Compound & Space group & System & Method & Remark & Result \\
\hline
Re & P63/mmc & free-standing 0.46 nm diameter [0001] nanowire, 5 atoms per repeat & PBEsol on rescaled r2SCAN geometries & not checked against measurements; the relaxation wasn't fully converged & excess energy over the bulk crystal (0 K) 3.219 eV/atom; excess energy per nominal surface area (0 K) 4.04 J/m² \\
breaking of the Si-N bond by H2F3⁻(aq) in SiN_x modeled as the cluster Si(OH)3-NHSi(OH)3 & - & associative pathway, 3 additional explicit waters, etchant concentration 1 mol/L & ωB97M-V/C-PCM//B3LYP-D4 & this method missed its lab check & Gibbs energy of the reactant complex relative to the separated reactants (25 °C) 11.0 kJ/mol; Gibbs energy of the first transition state relative to the separated reactants (Si-F forms and H transfer, 25 °C) 40.6 kJ/mol; Gibbs energy of the intermediate relative to the separated reactants (adduct, 25 °C) -0.9 kJ/mol; Gibbs energy of the second transition state relative to the separated reactants (Si-N breaks and H transfer, 25 °C) 9.4 kJ/mol; Gibbs energy of the product complex relative to the separated reactants (25 °C) -49.8 kJ/mol \\
clean (111) surface of copper & - & one impact of a neutral 25 eV F atom, incidence: normal, aim offset: 0.1 Å from the highest Cu, impact parameters: 0.10 Å (Cu, top) and 1.36 Å (Cu, 2.1 Å below top), slab: 0 K & r2SCAN molecular dynamics & the pseudopotentials make the closest collision's repulsion too low; one trajectory, not a mean & kinetic energy of the atoms that stay (at the run's end, after 611 fs) 3.13 eV; gain in potential energy (at the run's end, after 611 fs) 3.66 eV; energy carried off by the damping that stands for the surrounding solid (at the run's end, after 611 fs) 12.20 eV \\
organosilicate glass (SiCOH) with one methyl group to three Si (modelled as Si30C10O55H30) & - & reaction Si-O + H2S → Si-SH + H-O of one molecule with one Si-O bond, at one 1.62 Å bond picked for a low transition state, with the attacked Si bonded to 4 O, and the leaving O to 2 Si at an angle of 122° to the bond & r2SCAN+rVV10 & the glass is a bond-switching model & calculated gap of the cell at Γ (before the molecule comes) 6.27 eV; calculated gap of the cell at Γ (with the molecule beside it, before it reacts) 4.76 eV; calculated gap of the cell at Γ (at the transition state) 5.77 eV; calculated gap of the cell at Γ (in the product) 5.09 eV \\
amorphous multicomponent oxide with In, Ga and Zn cations in a mole ratio of 10:1:1 & - & O atom (of a hydroxyl; neighbours In at 2.16 Å (which has 6 O), In at 2.22 Å (5 O), In at 2.46 Å (6 O); H at 0.970 Å; 0.97 Å from the defect) at interstitial H (charge +1; as a hydroxyl; nearest metals In at 2.5 Å, In at 2.6 Å, In at 2.6 Å, In at 2.8 Å and In at 3.1 Å), 1 eV line broadening, absolute energy scale set by the measured peak of ZnO & r2SCAN with a full core hole & not checked against measurements; a learned potential made the glass; includes a lasting rearrangement of the glass & peak cross-section of the O K-edge absorption (1st of 3 peaks) 1.45 Mb; peak cross-section of the O K-edge absorption (2nd of 3 peaks) 0.86 Mb; peak cross-section of the O K-edge absorption (3rd of 3 peaks) 0.85 Mb \\
amorphous multicomponent oxide with In, Ga and Zn cations in a mole ratio of 1:4:1 & - & O atom (bonded to 2 Ga and 1 Zn at 1.83 to 1.94 Å), quenched, defect-free, sample ID 6 & r²SCAN & such values missed their lab check; a learned potential made the glass & quadrupole coupling C_Q of ¹⁷O 4.87 MHz; field-gradient asymmetry η 0.30 \\
the reaction AlCpCl* → Al(Cp)* + Cl* on Al-terminated Ni2Al3(10-11) & - & - & rev-vdW-DF2 & this method puts whole depositions too far uphill & reaction energy (each species adsorbed separately) -0.18 eV \\
zincblende GaP & - & Hf incorporated on the Ga sublattice, charge 0, spin 1/2, about D2 symmetry, nucleus: Ga with 4 P at 2.35 to 2.36 Å, 7.74 Å from the atom with the most spin, mean of 4 alike & DD-PBE0 on HSE06 geometries & - & net spin on the atom (in its Voronoi cell) 0.003 electrons \\
Hf atom inserted into amorphous InGaZnO$_4$ & - & q = +4, cell-to-cell mean & r²SCAN & a learned potential made the glass & Bader charge of Hf (at the transition state of migration) 2.63 e; net spin moment (at the transition state of migration) 0.0 μB; distance from Hf to its nearest atom (at the transition state of migration) 1.96 Å; strain energy of the glass (at the transition state of migration) 10.37 eV \\
the aqueous cleavage of the Zr-O bond of Zr(OH)F2-OZr(OH)3 (a cluster model of ZrO2) by H2O2 (keeping its O-O bond) & - & 3 further explicit waters, etchant at 1 mol/L, a path on which the metal first binds the new group & LC-ωPBE-D3(BJ)/SMD//B3LYP-D4 & this method missed its lab check; in ωB97M-V/SMD it lies below a neighboring minimum, so is no barrier from that side; includes the metal's uptake of water; the metal may hold too few waters; forms with a further bridge, which can be much lower, were left out & Gibbs energy of the second transition state relative to the separated reactants (H transfer, 25 °C) -88.5 kJ/mol \\
H-terminated Ge(001)-(2×1) except at the reaction site & - & reaction SiCl3* + H* → SiCl2* + HCl(g) (elimination from an adsorbed fragment; the group's Cl leaves with the other site's H, and its Si atom bonds to that site) at the two atoms of one dimer (Ge-SiCl3 and Ge-H), 2.56 nm² supercell & r2SCAN+rVV10 & - & length of the new Si-Ge bond in the product 2.35 Å \\
Si3N4 & P63/m & cleavage on the (11-21) plane, β-Si3N4-type structure, cut between atomic planes 0.52 Å apart, with Si outermost on both sides & r²SCAN & - & rigid separation energy (at a rigid opening of 0.15 Å) 0.314 J/m²; rigid separation energy (at a rigid opening of 0.3 Å) 1.054 J/m²; rigid separation energy (at a rigid opening of 0.45 Å) 2.000 J/m²; rigid separation energy (at a rigid opening of 0.56 Å) 2.745 J/m²; rigid separation energy (at a rigid opening of 0.6 Å) 3.017 J/m²; rigid separation energy (at a rigid opening of 0.8 Å) 4.343 J/m² \\
gas-phase dissociative ionization e⁻ + ScCl2(NHtBu) → ScCl(NHtBu) + Cl⁺ + 2 e⁻ & - & - & PBE0-D3(BJ)//ωB97X-D3(BJ) & not checked against measurements & thermochemical threshold energy at 0 K 18.26 eV \\
reaction Sc(N(CH3)2)3(g) + 3/2 [AlCl3]2(g) + 3 H2(g) → Al3Sc(s) + 3 HCN(g) + 3 CH4(g) + 9 HCl(g) & - & - & CCSD(T) with measured sublimation enthalpies and rev-vdW-DF2's formation energy of the solid & - & reaction enthalpy at 298 K 12.93 eV \\
SiCl$_4$(ads) → SiCl$_3$(ads) + Cl(ads) on Si-terminated NiSi$_2$(111), PF$_3$-precovered at 1.7 nm⁻² & - & supercell area of 1.15 nm² & rev-vdW-DF2 & this method missed its lab check on clean surfaces' barriers; only an estimate, as no saddle converged & activation barrier from the adsorbed reactant 0.47 eV; energy of the transition state less that on the clean surface, both relative to the gas -0.20 eV \\
splitting of surface-bound AlI$_3$ into adsorbed AlI$_2$ and one iodine adatom on the aluminum-terminated (110) face of Al$_3$Ti precovered with 15.0 fluorine atoms per square nanometer & - & supercell area of 1.4 nm² & r2SCAN+rVV10//rev-vdW-DF2 & the same calculation in rev-vdW-DF2 missed its lab check on clean surfaces' barriers; the layer has a lower arrangement that the search missed; the surface itself rearranges; the layer rearranges into a higher form than its reference, and a lower one may exist; may include a further rebuilding of the surface; any barrier to entering the layer is left out; only an estimate, as no saddle converged & energy of the transition state relative to the gas-phase reactant 0.02 eV \\